Computed values

Zr5WZn2 (space group I4/mmm), (110) biaxial strain, ε = -1%
functional: HSE06
calculated bandgap: 0.00 eV

CsRbCaFeH6 (space group P3m1)
functional: LDA
remark: doubtful: the gap is so narrow that the bands may be inverted
me*: 0.63 m₀

PdSnSe4 (space group P2_1/c)
functional: rVV10
density of electronic states g(E) within roughly 0.4 eV on either side of the Fermi level: 0.460 states/eV per atom
Hill shear modulus: 12.05 GPa
polycrystalline Young's modulus (Hill): 33.69 GPa
energy relative to the C2/m phase: 66.50 meV per atom
Voigt-Reuss-Hill Poisson ratio ν_VRH: 0.398
longitudinal sound velocity vl (polycrystalline): 3.460 km/s

Co2Ir3Al4 (space group Pmmm)
functional: PBEsol
density ρ: 9.147 g/cm^3
⟨dNN⟩: 2.485 Å
unit cell dimension a: 4.192 Å
b-axis length: 4.204 Å
unit-cell parameter c: 8.266 Å
average distance from the Ir site to its 10 nearest neighbors: 2.560 Å

Y2Si2O7 (space group Fd-3m)
functional: r2SCAN
density ρ: 5.166 g/cm^3
⟨dNN⟩: 1.896 Å
unit cell dimension a: 9.618 Å
average distance from the Y site to its 2 nearest neighbors: 2.082 Å
observed: Y2Si2O7 (keiviite, monoclinic, thortveitite group, C2/m): density = 4.05 g/cm³

Pd2NiSn4 (space group R-3m), +4.5% uniaxial deformation along [1-100]
functional: HSE06
density of electronic states g(E) within roughly 0.2 eV on either side of the Fermi level: 0.293 states/eV per atom
E_strain: 7.819 meV per atom
uniaxial stress (tension positive): 2.813 GPa

MnFeHfGe2 (space group I-4m2)
functional: LDA
calculated bandgap: 0.00 eV

Hf2ZrTiO8 (space group P-42m), (001) biaxial strain, ε = +0.5%
functional: PBEsol
remark: without LO-TO splitting
highest phonon wavenumber at q = 0 (without LO–TO splitting): 726 cm^-1